Compound, Space group, System, Functional, Remark, Result
4H-SiC, -, "P_Si-N_i, 4H polytype, charge +1, spin 1/2, on the quasi-cubic site of Si, about C1 symmetry, nucleus: P with 4 C at 1.73 to 1.82 Å, part of the defect, 1.73 Å from the atom with the most spin", HSE, the isotropic part lacks core polarization, ³¹P A-tensor principal component of least magnitude -72.3 MHz; intermediate-magnitude principal value of the ³¹P hyperfine tensor -75.7 MHz; largest-magnitude eigenvalue of A(³¹P) -84.7 MHz
Co_W in free-standing monolayer 2H-WS2, -, -, HSE, a hybrid suits the metal reservoir poorly; not checked against measurements, neutral-state formation energy with hcp cobalt and body-centred cubic tungsten as the reference phases 4.09 eV
low-density amorphous InGaZnO4 (5.24 g/cm³), -, "O atom (of a hydroxyl; neighbours Zn at 1.98 Å (which has 4 O), In at 2.15 Å (5 O), In at 2.31 Å (4 O); H at 0.967 Å; 0.97 Å from the defect) at interstitial H (charge -1; as a hydroxyl; nearest metals Zn at 2.5 Å, In at 2.7 Å, In at 2.7 Å, Zn at 3.1 Å and In at 3.3 Å)", r²SCAN, "such values missed their lab check; a learned potential made the glass; it may ionize in a larger cell; metals trap two of the electrons, and in HSE06 such forms are almost never as stable as charge +1; includes a lasting rearrangement of the glass", nuclear quadrupole coupling constant C_Q of ¹⁷O -6.69 MHz; quadrupolar asymmetry 0.29
clean TiN(100) surface, -, "N atom (in C6H18N3Sn; bonded to 2 C and Sn, and to Ti of the surface; one of 2 alike) of reacted Sn(NMe2)4 (split into C6H18N3Sn (on Ti) and C2H6N (on Ti)), coverage 0.86 per nm²", r²SCAN ΔSCF on r²SCAN+rVV10 geometries, not checked against measurements; other products may be lower, "initial-state component of the N 1s chemical shift with respect to nitrogen bonded to 2 C and one Sn in gaseous tetrakis(dimethylamino)tin, after adding the work function of the surface before adsorption 0.07 eV"
"Mo (110), bare", -, "reaction C5H14NSi* + H2O → SiMe3(NMe2) + OH* at a full inhibitor layer of (dimethylamino)trimethylsilane (bound by SiMe3(NMe2) → SiC5H14N* + ½ H2; 2.0 per nm²), 1.54 nm² cell", optB88-vdW//r²SCAN+rVV10, r2SCAN+rVV10 missed its lab check on layers' densities and losses; includes a rearrangement of the surface, ΔE‡ (from the adsorbed state) 0.45 eV
bare Ru(0001), -, "reaction phenol → OPh* + H* (by O-H scission), 1.01 nm² cell, gas at 10 Pa", transition-state theory on rev-vdW-DF2//r²SCAN+rVV10, this method missed its lab check on sticking probabilities, "Arrhenius activation energy of the reaction from the adsorbed state at 250 °C 0.20 eV; common logarithm of the forward reaction rate coefficient (per second, from the adsorbed state) at 250 °C 10.8; log10 of the back-reaction rate constant in s⁻¹ at 250 °C 3.0; log10 of the reaction probability at 250 °C 0.0"
amorphous In-Ga-Zn-O (In:Ga:Zn = 5:1:6), -, "O atom (bonded to 2 In and 2 Zn; 2.83 Å from the defect) at an O vacancy (charge +2; the missing O was bonded to 2 In and 1 Zn; nearest metals Zn at 2.1 Å, In at 2.4 Å, In at 2.4 Å, Zn at 3.0 Å and In at 3.3 Å)", r²SCAN, "not checked against measurements; a learned potential made the glass; includes a lasting rearrangement of the glass; without the cell's charged background, about 0.2 eV higher per unit of positive charge; with the core hole its sign may differ", "O 1s binding energy shift in the initial-state approximation, relative to the O mean in the pristine film 0.45 eV; initial-state O 1s core-level binding energy shift relative to the same atom in the defect-free structure 0.61 eV"
Sc_Ga–Sc_Ga pair at the 180° (10-10) domain wall in wurtzite GaN, -, "the zigzag inversion boundary IDB*, charge 0, defect at (0.333, 0.667, 0) and (-0.667, -0.333, 0) of the non-polar parent's cell, one defect per 99 Å² of wall", r²SCAN on r²SCAN+rVV10 geometries, not checked against measurements, "E_bind (defect–wall, positive when attractive) 0.109 eV; magnitude of the defect energy difference between the two domains 0.000 eV"
polar orthorhombic (Pca21) HfO2 with Al on 3.12% of the cation sites and Ta on 3.12% of the cation sites, -, "stress-free, one quasi-random Hf30AlTaO64 cell", r²SCAN, not checked against measurements, BH 209 GPa; shear modulus (Voigt–Reuss–Hill average) 113 GPa
Sc2Ir5SiB2, P4/mbm, r2SCAN structure, HSE06 + Boltzmann transport with a constant mean free path, not checked against measurements, "three-axis average of the transverse orbital MR at a field-mean free path product of 100 T nm 1.9 %; three-axis average of the transverse orbital MR at a field-mean free path product of 1000 T nm 39 %; longitudinal orbital magnetoresistance Δρ/ρ at Bℓ = 100 T nm, averaged over three axes 1.7 %; longitudinal orbital magnetoresistance Δρ/ρ at Bℓ = 1000 T nm, averaged over three axes 32 %"
CH3NCH on Hf/N-terminated HfN(100), -, -, rev-vdW-DF2, this method missed its lab check; the program warned about an electronic state, "ΔE_form with CH4, NH3 and H2 gases as the energy reference 1.65 eV"
gas-phase reaction TaF4(OEt) → TaF4 + OEt, -, -, ωB97M(2)//PBE0-D3(BJ), not checked against measurements, bond dissociation energy at 298 K (as an enthalpy) 450.1 kJ/mol
Zr4Al3, P6/mmm, Zr vacancy, r²SCAN, not checked against measurements; a lower path may exist; uses lower magnetic states in which it wasn't relaxed, "migration volume in the basal plane 9.5 Å³; effective attempt frequency from the Vineyard formula, within the basal plane 8.7 THz; unstable-mode frequency (magnitude) at the saddle point for a jump in the ab plane 2.7 THz"
"C2H2* dissociation to CHC* + H* on the (110) face of the γ phase of TiAl, Al-terminated", -, -, rev-vdW-DF2, this method missed its lab check, activation barrier relative to the adsorbed reactant 0.51 eV; saddle-point energy with respect to the gaseous reactant -2.15 eV
rutile TiO2, -, Pd_i defect, r²SCAN, -, "d_min(Pd–O), q = +4 1.94 Å; d_min(Pd–O), q = +3 1.93 Å; d_min(Pd–O), q = +2 1.95 Å; d_min(Pd–O), q = 0 2.10 Å"
heavily tantalum-doped β-Ga2O3 (C2/m) with dopants occupying 4.17% of the gallium sites (1.6×10²¹ atoms/cm³), -, "periodic array of neutral dopants, site beside 6 O, at the undoped r2SCAN lattice, no spin-orbit coupling", r²SCAN, not checked against measurements, Fermi level relative to the conduction band minimum in the rigid-band model of the undoped host with the same number of electrons 1.358 eV; N(EF) of the undoped host with rigid bands filled to the same electron concentration 2.3e+21 per eV per cm³
zinc-blende Ge0.5Si0.5, -, "H_i defect, ordered model, charge -1, no free-carrier scattering, 1e20 defects/cm³", r²SCAN + T-matrix and Boltzmann transport, "this method missed its lab check on dopants that give free carriers; the real, disordered material conducts heat much less well", relative decrease in lattice thermal conductivity κL at room temperature 36 %; extra thermal resistivity at room temperature 4.4 m K/kW
amorphous Ga-Zn oxide (Ga:Zn = 1:5), -, "Ga atom (neighbours O at 1.80, 1.81 and 1.87 Å; nearest metal Ga at 2.67 Å; 1.4 Å from the defect) at an O vacancy (charge +1; the missing O was bonded to 2 Ga and 1 Zn; nearest metals Ga at 1.4 Å, Ga at 1.7 Å, Zn at 2.6 Å, Zn at 3.1 Å and Zn at 3.2 Å)", LAK on r²SCAN geometries, not checked against measurements; a learned potential made the glass; the structure isn't a minimum in HSE06; the isotropic part lacks core polarization; this form is never the stable one in HSE06, ⁶⁹Ga isotropic HFC constant 632 MHz; principal ⁶⁹Ga hyperfine coupling constant of smallest magnitude 568 MHz; principal value of A(⁶⁹Ga) with the second-largest magnitude 573 MHz; principal value of A(⁶⁹Ga) with the largest magnitude 756 MHz
CH2OH* → CHOH* + H* on the Mo/N-terminated β-Mo2N(001) surface, -, -, r²SCAN+rVV10//rev-vdW-DF2, the same calculation in rev-vdW-DF2 missed its lab check; the program warned about an electronic state, activation barrier relative to the adsorbed reactant 0.75 eV
gaseous SnMe3(dmp), -, name: (3-dimethylaminopropyl)trimethyltin, binary-encounter-Bethe (BEB) theory on Hartree-Fock orbitals with an ωB97M-V threshold, not checked against measurements, maximum total ionisation cross section by electron impact 28.4 Å²; electron kinetic energy at the ionisation cross-section peak (E_peak) 72 eV
wurtzite GaN containing 29.2 at.% scandium relative to total cations, -, "stress-free, one quasi-random Ga34Sc14N48 cell, single domain", HSE, not checked against measurements, "piezoelectric tensor element e33 1.51 C m⁻²; piezoelectric tensor element e31 -0.50 C m⁻²; piezoelectric tensor element e15 -0.25 C m⁻²; e31,f -1.19 C m⁻²"
"unsupported r-HfO2(111) film (R3, 5 cation layers)", -, "indexed on a 5.1 × 5.1 × 5.1 Å cell, with 4 H2O taken up on each face per 44 Å² cell, faces named by its polarization as cut", PBEsol on r²SCAN+rVV10 geometries, not checked against measurements, E(parent bulk) − E(monoclinic P21/c bulk) 192.5 meV per cation
vitreous Hf2Si2O5N2, -, "reaction Si-N + NH3 → Si-NH2 + H-N of one molecule with one Si-N bond, at one 1.7 Å bond picked as typical, with the attacked Si bonded to 2 O and 2 N, and the leaving N to 3 Si at angles of 122° and 123° to the bond", r²SCAN on r²SCAN+rVV10 geometries, the same calculation in r2SCAN+rVV10 missed its lab check on reaction energies; a learned potential made the glass; other bonds change too; the search is unsure in glasses with a metal; the attacked bond doesn't fully break, "net reaction energy E_rxn (reference: molecule in vacuum and empty glass matrix, negative values favorable) 1.15 eV"
gas-phase reaction S(NEt2)2 → SH(NEt2) + EtN=CHMe, -, -, ωB97M-V//PBE0-D3(BJ), not checked against measurements, "reaction enthalpy at 298 K 36.2 kJ/mol; ΔG (298 K, 1 bar) -20 kJ/mol; ΔG (500 K, 1 bar) -61 kJ/mol; ΔG (700 K, 1 bar) -103 kJ/mol"
gas-phase dissociative ionization e⁻ + WF5(OtBu) → WF5⁺ + OtBu + 2 e⁻, -, -, ωB97M-V//ωB97X-D3(BJ), not checked against measurements, thermochemical threshold at 0 K 13.14 eV
gaseous MoO(OH)2⁻, -, "doublet, anion of: dihydroxooxomolybdenum", ωB97X-D3(BJ), -, shortest central atom–ligand distance d(Mo–O) 1.690 Å; longest center-to-ligand Mo–O distance 1.961 Å; O-Mo-O bond angle (min.) 118 degrees; maximum O-Mo-O angle 121 degrees
the gas-phase ion-pair formation e⁻ + Ni(C2H4)(CO) → Ni(C2H4)⁻ + CO⁺ + e⁻, -, -, CCSD(T)//ωB97X-D3(BJ), not checked against measurements; some of this molecule's thresholds have a large triples correction, thermochemical threshold at 0 K 15.76 eV
polar orthorhombic ZrO2 (space group 29) with cation-site Mg at 3.12% and compensating O vacancies on 1.56% of the O sublattice, -, "clamped to the polar phase's (001) plane at -1% biaxial strain, in its own lowest orientation, one quasi-random Zr31MgO63 cell", GGA-PBEsol, not checked against measurements, calculated band-gap energy (counting any defect levels) 3.60 eV
SrRu2P2, I4/mmm, r2SCAN structure, LAK + Boltzmann transport with a constant mean free path, the same calculation in r2SCAN missed its lab check, 1/(e·abs(mean RH)) at 295 K 2.98 ×10²² cm⁻³; Hall mobility per nm of mean free path at 295 K 1.04 cm²/Vs
fragmentation of adsorbed SiH3Cl into adsorbed SiH2Cl and one hydrogen adatom on the Si-terminated (112) face of tetragonal MoSi2 with silicon predeposited at an areal density of 16.9 atoms/nm², -, 1.24 nm² cell, harmonic transition-state theory on rev-vdW-DF2, this method missed its lab check on clean surfaces' barriers; the layer has a lower arrangement that the search missed; the surface itself rearranges; counts from the reactant's rearranged layer, log10 of the reaction probability per gas-surface collision at 300 °C -2.7
SiCl2SiCl3 adsorbed on the (111) face of NiSi terminated by both nickel and silicon and already bearing 2.6 silicon adatoms per square nanometer, -, 1.16 nm² cell, optB88-vdW//rev-vdW-DF2, the same calculation in rev-vdW-DF2 missed its lab check on clean surfaces, "ΔE_form with HCl, SiH4 and H2 gases as the energy reference -5.25 eV; change in E_ads with respect to the pristine surface (positive = less strongly bound) 0.34 eV"
pristine α-Al2O3(0001), -, "F atom (bonded to Al of the surface; one of 2 alike) of reacted SiF2 (split into Si (on O) and 2 × F (on Al)), coverage 0.73 per nm²", r²SCAN on r²SCAN+rVV10 geometries, other products may be lower, "Bader atomic charge q(F) in the electronic ground state -0.86 e; F Bader charge (core-hole state, incl. hole charge) 0.00 e; Bader electrons gained by the adsorbate upon core-hole creation (overestimates the charge transfer) 0.14; initial-state ΔBE(F 1s) range across like atoms (max − min) 0.09 eV"